1. thermal ALD of Mo on Mo(111) from MoH2Cp2, then H2, doses: 10 Pa for 2 s then 100 Pa for 10 s, with 5 s purges: a mean-field microkinetic model on rev-vdW-DF2 (worse than guessing on published processes) (remark: this model missed its lab check; the precursor already loosens a ligand as it lands; the model has no sink for the precursor's carbon, so any that stays limits growth; no growth of Mo, with solid MoC favoured; that may be false, as this functional puts deposition too far uphill) net Mo loading per cycle at T = 300 °C 0.00 atoms/nm², net Mo loading per cycle at T = 400 °C 0.00 atoms/nm²
2. thermally activated ALD of MoSi2 on the silicon-terminated (10-11) plane of its hexagonal form, dosing MoI4 and then SiH3Cl, doses: 10 Pa for 2 s then 100 Pa for 10 s, with 5 s purges: a mean-field microkinetic model on rev-vdW-DF2 (worse than guessing on published processes) (remark: this model missed its lab check; growth from the precursor alone may be false; saturation is unsure, as dense layers rebuild the surface; unlimited, CVD-like growth from an endless supply of gas, off the film's composition, with solid MoI2 favoured) net Mo loading per cycle at T = 200 °C 7.2 atoms/nm², net Si loading per cycle at T = 200 °C 0.13 atoms/nm², net Mo loading per cycle at T = 300 °C 650 atoms/nm², net Si loading per cycle at T = 300 °C 19 atoms/nm², net Mo loading per cycle at T = 400 °C 17000 atoms/nm², net Si loading per cycle at T = 400 °C 820 atoms/nm²